Computed values

NaCl-type thulium(II) telluride, 4f states included as valence states by DFT-LDA -> spin moment per Tm atom 1.14 μB